tetragonal Ag2Au3Zn3 (P4mm, #99), (103) facet by r2SCAN meta-GGA -> specific surface energy 0.94 J m⁻²
monoclinic RuTaO4 (C2/m, #12), gap: HSE06 by r2SCAN, with independent particles -> thickness giving an optical density (OD) of 3 at a wavelength of 193 nm 76 nm, film refractive index at 193 nm 2.41, k (film, λ = 193 nm) 1.36
monoclinic Y4CI5 (C2/m, #12) by r2SCAN meta-GGA -> width of the transparency window above the lowest plasmon 0.00 eV, width of the photon-energy range with indefinite permittivity 0.49 eV, chroma 12, lightness index L* 54, CIELAB a* 6, CIELAB b* 10
orthorhombic Sc4GeTe3 (Cmmm, #65), gap: HSE06 by Meep, on r2SCAN+rVV10 -> mask-induced best-focus difference between two pitches 5.7 nm, contrast of the reticle's dense line/space pattern 97.3 %
scheelite HfGeO4 by HSE06 hybrid DFT -> calculated Eg^dir 6.40 eV
monoclinic In5Te6 (C2/m, #12) by r2SCAN+rVV10, with independent particles -> k (film, λ = 193 nm) 1.69, film refractive index at 193 nm 1.34
monoclinic NaMn3Br8 (C2/m, #12) by r2SCAN+U+rVV10 -> volume 27.0 A^3/atom
orthorhombic CaOs2Al10 (Cmcm, #63), (100) facet by r2SCAN meta-GGA -> specific surface energy 1.35 J m⁻²
jimboite (Mn3(BO3)2) by HSE06 hybrid DFT -> calculated bandgap energy 4.24 eV
trigonal MgGeTeO6 (P-31c, #163), temperature: 300, mass of: Mg, mass: 12.0 by Boltzmann equation in r2SCAN, with Mg's mass set to 12 -> average lattice thermal conductivity at 300 K (BTE, r2SCAN) with the atomic mass of one element changed 13.68 W/(m K), maximum directional κL at 300 K from the r2SCAN phonon Boltzmann transport equation with one element's mass modified 16.96 W/(m K), minimum over directions of the lattice thermal conductivity κl at 300 K from r2SCAN Boltzmann transport with mass substitution on one element 7.11 W/(m K), ratio of maximum to minimum directional lattice thermal conductivity at 300 K from the Boltzmann transport equation with r2SCAN and an altered atomic mass for one element 2.39, isotopically pure average lattice thermal conductivity at 300 K (r2SCAN, BTE, one element's mass changed) 14.23 W/(m K), mean phonon Γ/ω at 300 K (r2SCAN BTE, atomic mass of one species altered) 1.21 %
monoclinic KTaO(P2O7) (P21/c, #14) by r2SCAN meta-GGA -> static dielectric constant κ 7.8
tetragonal CaAg3Ge (P4/nmm, #129) by r2SCAN+rVV10 -> elastic shear modulus 26 GPa, Young's modulus 69 GPa
tetragonal NdNiRuGe2 (P4/nmm, #129) by r2SCAN with the coupling to phonons -> electronic heat capacity coefficient γel (r2SCAN functional) 10.34 mJ/(mol K²)
tetragonal Hf2Pd (I4/mmm, #139) by r2SCAN meta-GGA -> magnetic moment 0.00 μB per atom
monoclinic SrRhBi (P21/c, #14) by r2SCAN meta-GGA -> spin polarization of the current (negative for minority spin) 0.00 %, ωp,min over all directions 1.44 eV, largest principal value of the plasma frequency tensor 2.28 eV, ρ × λ 55.4 10⁻¹⁶ Ω m², ρλ along the best axis 40.3 10⁻¹⁶ Ω m², ρλ figure of merit along the least favorable axis 95.2 10⁻¹⁶ Ω m²
Mg5Ga6 (Cmmm) by r2SCAN meta-GGA -> magnetic moment 0.00 μB per atom